Computed values

DFT (r2SCAN) run on tetragonal Al4 Co5 Pb1 [P4/mmm] (remark: doubtful) finished: magnetic moment = 0.12 μB per atom
PBEsol+U run on tetragonal Ag1 Al3 Pr1 [I4mm], (100) biaxial strain, ε = -0.75% finished: magnetic moment = 0.41 μB per atom
DFT (r2SCAN) run on Sc4VP5 [Immm] finished: magnetic moment = 0.19 μB per atom
DFT-PBEsol run on trigonal C2 Ga2 Mn1 Mo3 [P3m1] finished: magnetic moment = 0.21 μB per atom
DFT (r2SCAN) run on tetragonal Cu2 Lu1 O4 [I4₁/a] finished: magnetic moment = 0.14 μB per atom
DFT-PBEsol run on MnCoIn [I4mm] finished: magnetic moment = 1.63 μB per atom
SOGGA run on Pb2MnZnO2SeS [P3m1] finished: magnetic moment = 0.62 μB per atom
DFT-PBEsol run on ZnCrO2 [Cmmm] finished: magnetic moment = 0.00 μB per atom
SOGGA11 run on Cu2MnGeS4 [I-42m] finished: magnetic moment = 0.62 μB per atom
DFT (r2SCAN) run on Mg2VO3 [Immm], +2% uniaxial strain along [010], other dimensions held finished: magnetic moment = 0.00 μB per atom
DFT (r2SCAN) run on orthorhombic F8 In1 Li2 Ni1 [Cmmm], pressurized to 3 GPa finished: magnetic moment = 0.08 μB per atom
DFT (LDA) run on hexagonal Ge1 Mn1 Ru1 [P6₃/mmc], with the lattice vectors of MnCoGe finished: magnetic moment = 0.76 μB per atom